Compound  Space group  Case  Functional  Remark  Result
tetragonal BaRh2GaAs  I4mm  (100) surface plane, 4.2 Å thick film  r²SCAN+SOC  -  electronic density of states near the Fermi level (within about 0.2 eV) 0.585 states/eV per atom
tetragonal NbFeNiGa  I-4m2  (100) surface plane, 3.8 Å thick film  HSE  -  electronic density of states near the Fermi level (within about 0.2 eV) 0.463 states/eV per atom
BaPt2Zn4  -  (100) film, about 8 Å thick (on the ordered crystal's own axes), with Ga for the outermost Zn  GAM  -  electronic density of states near the Fermi level (within about 0.2 eV) 0.386 states/eV per atom
RuPtP  -  (110)-oriented film, ~8 Å thick, outermost Pt replaced by Ir  v2-sregTM  -  electronic density of states near the Fermi level (within about 0.2 eV) 0.731 states/eV per atom
monoclinic ZrMoTe4  Cm  -  r²SCAN+rVV10  -  electronic density of states near the Fermi level (within about 0.2 eV) 0.505 states/eV per atom
Ca2CuO3  Immm  (100) surface, 8.1 Å film  HSEsol  -  electronic density of states near the Fermi level (within about 0.2 eV) 0.200 states/eV per atom
tetragonal BaIrRhSi2  I-4m2  (100) surface plane, 8.2 Å thick film  BEEF-vdW  -  electronic density of states near the Fermi level (within about 0.2 eV) 0.479 states/eV per atom
tetragonal AuCu  I41/amd  (001) surface plane, 12.0 Å thick film  HSE  doubtful  electronic density of states near the Fermi level (within about 0.2 eV) 0.273 states/eV per atom
CoNiSi  Pnma  (110) surface, 5.9 Å film  HSE03  -  electronic density of states near the Fermi level (within about 0.2 eV) 0.274 states/eV per atom; spin polarization near EF -5.66 %; highest spin moment of any atom 1.889 μ_B
tetragonal Mg4Pd5Cu  P4/mmm  -  HSE  -  electronic density of states near the Fermi level (within about 0.2 eV) 0.228 states/eV per atom
tetragonal ScTiPd2  P4/mmm  (110) surface plane, 8.9 Å thick film  GGA-PBEsol  -  electronic density of states near the Fermi level (within about 0.2 eV) 1.117 states/eV per atom
fluorite-type PtSn2  -  (110) surface plane, 4.6 Å thick film  HSE12s+SOC  -  electronic density of states near the Fermi level (within about 0.2 eV) 0.526 states/eV per atom
hexagonal AuZn5  P-62m  (10-10) surface plane, 8.2 Å thick film  GGA-PBEsol  doubtful  electronic density of states near the Fermi level (within about 0.2 eV) 0.328 states/eV per atom
BaCa2Zn2Ga2  R-3m  (11-20) surface, 11.4 Å film  r²SCAN  -  electronic density of states near the Fermi level (within about 0.2 eV) 0.503 states/eV per atom
ThRh2B2C  I4/mmm  (100) surface, 7.7 Å film  r²SCAN  -  electronic density of states near the Fermi level (within about 0.2 eV) 0.358 states/eV per atom
Mg2Ir2Al  Immm  (100) surface, 3.9 Å film  r²SCAN  -  electronic density of states near the Fermi level (within about 0.2 eV) 1.188 states/eV per atom
cubic ScAgZn2  F-43m  (110) surface plane, 11.3 Å thick film  GGA-PBEsol  doubtful  electronic density of states near the Fermi level (within about 0.2 eV) 0.539 states/eV per atom
tetragonal LaNi4Zn2  I4/mmm  -  WC  -  electronic density of states near the Fermi level (within about 0.2 eV) 0.725 states/eV per atom
hexagonal Hf4C2AsTe  P-6m2  (11-20) surface plane, 6.9 Å thick film  rev-vdW-DF2  -  electronic density of states near the Fermi level (within about 0.2 eV) 0.508 states/eV per atom
Cu2Al  -  (001)-oriented film, thickness ≈ 11 Å  GGA-PBEsol  -  electronic density of states near the Fermi level (within about 0.2 eV) 0.277 states/eV per atom
tetragonal SrRuRhSi2  I-4m2  (100) surface plane, 6.2 Å thick film  LDA  -  electronic density of states near the Fermi level (within about 0.2 eV) 0.608 states/eV per atom
tetragonal TaWMoSi6  I4mm  (110) surface plane, 9.1 Å thick film  rev-vdW-DF2  doubtful  electronic density of states near the Fermi level (within about 0.2 eV) 0.511 states/eV per atom
trigonal Y2ZrN3  P-3m1  -  GGA-PBEsol  -  electronic density of states near the Fermi level (within about 0.2 eV) 0.189 states/eV per atom; Voigt–Reuss–Hill shear modulus 147.4 GPa; E_Hill 356.2 GPa; elastic stiffness constant C11 392.2 GPa; elastic stiffness constant C12 103.3 GPa; elastic stiffness constant C13 111.6 GPa
rhombohedral Mg3Au2Ag2  R-3m  -  TASK  -  electronic density of states near the Fermi level (within about 0.2 eV) 0.253 states/eV per atom
tetragonal La4Ag2O  I4/mmm  -  WC  -  electronic density of states near the Fermi level (within about 0.2 eV) 0.855 states/eV per atom
tetragonal Y3ScIr4  P4/mmm  -  GGA-PBEsol  doubtful  electronic density of states near the Fermi level (within about 0.2 eV) 0.341 states/eV per atom
VRh8  -  (100)-oriented film, approx. thickness: 8 Å, orientation: {110} (parent cubic basis)  GGA-PBEsol  -  electronic density of states near the Fermi level (within about 0.2 eV) 1.213 states/eV per atom
tetragonal LaIrRhSb2  P4/nmm  -  HSE  -  electronic density of states near the Fermi level (within about 0.2 eV) 0.598 states/eV per atom
tetragonal CaV2Ga4  I4/mmm  -  rMS-RPBEl  -  electronic density of states near the Fermi level (within about 0.2 eV) 0.633 states/eV per atom
tetragonal Ni5CuAl4  P4/mmm  -  HSE  doubtful  electronic density of states near the Fermi level (within about 0.2 eV) 0.312 states/eV per atom
tetragonal EuPtGe3  I4mm  (100) surface plane, 8.9 Å thick film  optPBE-vdW  doubtful  electronic density of states near the Fermi level (within about 0.2 eV) 1.091 states/eV per atom
B20 NiSi  P213  (001) surface plane, 6.7 Å thick film  r²SCAN+rVV10  -  electronic density of states near the Fermi level (within about 0.2 eV) 0.353 states/eV per atom